Simulation summary

Mn(AsF6)2 (P-1) by r2SCAN+U+rVV10 -> mean atoms-in-molecules (AIM) charge on Mn 1.72 e, mean atoms-in-molecules (AIM) charge on As 3.26 e, mean atoms-in-molecules (AIM) charge on F -0.69 e
Sc6In3Ga (P21/m) by r2SCAN -> mean atoms-in-molecules (AIM) charge on Sc 1.22 e, mean atoms-in-molecules (AIM) charge on In -1.71 e, mean atoms-in-molecules (AIM) charge on Ga -2.21 e
Ag2ZrSc3 (P4/mmm) by r2SCAN -> mean atoms-in-molecules (AIM) charge on Sc 1.36 e, mean atoms-in-molecules (AIM) charge on Zr -0.95 e, mean atoms-in-molecules (AIM) charge on Ag -1.56 e
AlLa5Ge2 (I4/mcm) by r2SCAN -> mean atoms-in-molecules (AIM) charge on La 1.03 e, mean atoms-in-molecules (AIM) charge on Al -1.88 e, mean atoms-in-molecules (AIM) charge on Ge -1.64 e
Pa8LiS17 (C2/m) by r2SCAN -> mean atoms-in-molecules (AIM) charge on Li 0.89 e, mean atoms-in-molecules (AIM) charge on Pa 2.26 e, mean atoms-in-molecules (AIM) charge on S -1.12 e
RbLiSO3·2H2O (Cm) by r2SCAN -> mean atoms-in-molecules (AIM) charge on Rb 0.90 e, mean atoms-in-molecules (AIM) charge on Li 0.90 e, mean atoms-in-molecules (AIM) charge on H 0.63 e, mean atoms-in-molecules (AIM) charge on S 2.59 e, mean atoms-in-molecules (AIM) charge on O -1.38 e
MoTa2 (I4/mmm) by r2SCAN -> mean atoms-in-molecules (AIM) charge on Ta 0.30 e, mean atoms-in-molecules (AIM) charge on Mo -0.61 e
GaInMgSe4 (I-4) by r2SCAN+rVV10 -> mean atoms-in-molecules (AIM) charge on Mg 1.64 e, mean atoms-in-molecules (AIM) charge on In 1.12 e, mean atoms-in-molecules (AIM) charge on Ga 1.08 e, mean atoms-in-molecules (AIM) charge on Se -0.96 e
CaAl2Sb2O7 (R32) by r2SCAN -> mean atoms-in-molecules (AIM) charge on Ca 1.69 e, mean atoms-in-molecules (AIM) charge on Al 2.56 e, mean atoms-in-molecules (AIM) charge on Sb 1.87 e, mean atoms-in-molecules (AIM) charge on O -1.51 e
Zn2AgNi (P4/mmm) by r2SCAN -> mean atoms-in-molecules (AIM) charge on Ni -0.28 e, mean atoms-in-molecules (AIM) charge on Ag -0.21 e, mean atoms-in-molecules (AIM) charge on Zn 0.24 e
Tl3IBr4 (Pmmn) by r2SCAN+rVV10 -> mean atoms-in-molecules (AIM) charge on Tl 0.68 e, mean atoms-in-molecules (AIM) charge on I 0.15 e, mean atoms-in-molecules (AIM) charge on Br -0.55 e
Y2CoNi3As4 (P-4m2) by r2SCAN -> mean atoms-in-molecules (AIM) charge on Y 1.76 e, mean atoms-in-molecules (AIM) charge on Co -0.02 e, mean atoms-in-molecules (AIM) charge on Ni -0.24 e, mean atoms-in-molecules (AIM) charge on As -0.69 e
RhAc2Si3 (Fmmm) by r2SCAN -> mean atoms-in-molecules (AIM) charge on Ac 1.67 e, mean atoms-in-molecules (AIM) charge on Rh -1.26 e, mean atoms-in-molecules (AIM) charge on Si -0.69 e
Be5Sc (P6/mmm) by r2SCAN -> mean atoms-in-molecules (AIM) charge on Sc 1.51 e, mean atoms-in-molecules (AIM) charge on Be -0.30 e
TaZr3Sc2N6 (C2/m) by r2SCAN -> mean atoms-in-molecules (AIM) charge on Sc 1.79 e, mean atoms-in-molecules (AIM) charge on Zr 1.98 e, mean atoms-in-molecules (AIM) charge on Ta 2.09 e, mean atoms-in-molecules (AIM) charge on N -1.94 e
PuB6 (Pm-3m) by r2SCAN -> mean atoms-in-molecules (AIM) charge on Pu 1.65 e, mean atoms-in-molecules (AIM) charge on B -0.27 e
WMn3O6 (R3) by r2SCAN+U -> mean atoms-in-molecules (AIM) charge on Mn 1.56 e, mean atoms-in-molecules (AIM) charge on W 3.16 e, mean atoms-in-molecules (AIM) charge on O -1.31 e
BiGa3(BO3)4 (R32) by r2SCAN -> mean atoms-in-molecules (AIM) charge on Bi 2.09 e, mean atoms-in-molecules (AIM) charge on Ga 2.09 e, mean atoms-in-molecules (AIM) charge on B 2.43 e, mean atoms-in-molecules (AIM) charge on O -1.51 e
CrMgAs2O7 (P2_1/c) by r2SCAN+U -> mean atoms-in-molecules (AIM) charge on Mg 1.79 e, mean atoms-in-molecules (AIM) charge on Cr 1.54 e, mean atoms-in-molecules (AIM) charge on As 2.87 e, mean atoms-in-molecules (AIM) charge on O -1.30 e
Bi4Pd7Ca3 (C2/m) by r2SCAN -> mean atoms-in-molecules (AIM) charge on Ca 1.43 e, mean atoms-in-molecules (AIM) charge on Pd -0.60 e, mean atoms-in-molecules (AIM) charge on Bi -0.02 e
SnAg2CaSe4 (I222) by r2SCAN+rVV10 -> mean atoms-in-molecules (AIM) charge on Ag 0.30 e, mean atoms-in-molecules (AIM) charge on Ca 1.55 e, mean atoms-in-molecules (AIM) charge on Sn 1.26 e, mean atoms-in-molecules (AIM) charge on Se -0.85 e
PuNp3K4Se8 (R-3m) by r2SCAN+rVV10 -> mean atoms-in-molecules (AIM) charge on K 0.80 e, mean atoms-in-molecules (AIM) charge on Np 1.80 e, mean atoms-in-molecules (AIM) charge on Pu 1.72 e, mean atoms-in-molecules (AIM) charge on Se -1.29 e
Ca2Ni4AlSi3 (P-4m2) by r2SCAN -> mean atoms-in-molecules (AIM) charge on Ca 1.38 e, mean atoms-in-molecules (AIM) charge on Ni -0.98 e, mean atoms-in-molecules (AIM) charge on Al 1.65 e, mean atoms-in-molecules (AIM) charge on Si -0.17 e
Sn11Ca7Li5 (Cmcm) by r2SCAN -> mean atoms-in-molecules (AIM) charge on Li 0.86 e, mean atoms-in-molecules (AIM) charge on Ca 1.37 e, mean atoms-in-molecules (AIM) charge on Sn -1.26 e
Sn2In3GeTe6 (C2/m) by r2SCAN+rVV10 -> mean atoms-in-molecules (AIM) charge on In 0.67 e, mean atoms-in-molecules (AIM) charge on Sn 0.67 e, mean atoms-in-molecules (AIM) charge on Ge 0.43 e, mean atoms-in-molecules (AIM) charge on Te -0.63 e
Sn2AsSe4 (Cc) by r2SCAN+rVV10 -> mean atoms-in-molecules (AIM) charge on Sn 1.05 e, mean atoms-in-molecules (AIM) charge on As 0.57 e, mean atoms-in-molecules (AIM) charge on Se -0.67 e
Nb2Ta2Ti3 (C2/m) by r2SCAN -> mean atoms-in-molecules (AIM) charge on Ti 0.82 e, mean atoms-in-molecules (AIM) charge on Ta -0.69 e, mean atoms-in-molecules (AIM) charge on Nb -0.54 e
MnCuKSe2S (Cmcm) by r2SCAN -> mean atoms-in-molecules (AIM) charge on K 0.82 e, mean atoms-in-molecules (AIM) charge on Cu 0.50 e, mean atoms-in-molecules (AIM) charge on Mn 1.23 e, mean atoms-in-molecules (AIM) charge on Se -0.82 e, mean atoms-in-molecules (AIM) charge on S -0.90 e
Hf4CS5 (C2/m) by r2SCAN -> mean atoms-in-molecules (AIM) charge on Hf 2.06 e, mean atoms-in-molecules (AIM) charge on C -2.28 e, mean atoms-in-molecules (AIM) charge on S -1.19 e
Pt2BaSi2 (C2/c) by r2SCAN -> mean atoms-in-molecules (AIM) charge on Ba 1.35 e, mean atoms-in-molecules (AIM) charge on Pt -1.75 e, mean atoms-in-molecules (AIM) charge on Si 1.07 e
Ag2SnSe3 (Imm2) by r2SCAN+rVV10 -> mean atoms-in-molecules (AIM) charge on Ag 0.33 e, mean atoms-in-molecules (AIM) charge on Sn 1.23 e, mean atoms-in-molecules (AIM) charge on Se -0.63 e
DyFe2SiC (Cmcm) by r2SCAN -> mean atoms-in-molecules (AIM) charge on Dy 1.72 e, mean atoms-in-molecules (AIM) charge on Fe 0.15 e, mean atoms-in-molecules (AIM) charge on Si -0.56 e, mean atoms-in-molecules (AIM) charge on C -1.46 e